formula & symmetry & system & theory & remark & result & experiment \\
\hline
tetragonal cobalt germanide CoGe2 & P42/mnm & - & HSE06 hybrid DFT & - & computed band gap Eg 0.00 eV & CoGe2 (phase not stated): band gap 0 eV (metallic, no gap) \\
trigonal Ni3AgCu2 intermetallic & P3m1 & - & mBEEF & doubtful: it includes the strain energy of another functional's geometry & heat of formation 0.15 eV/atom & - \\
monoclinic hafnium titanium sulfide HfTi2S6 & C2/m & at the lattice parameters of HfZr2S6 & rev-vdW-DF2 & - & directionally averaged hole effective mass (harmonic mean) 0.726 m0 & - \\
monoclinic indium gallium aluminum phosphide In3Ga4AlP8 & Pm & - & HSE06@PBE & - & computed lowest direct band-gap energy E_dir 1.796 eV & - \\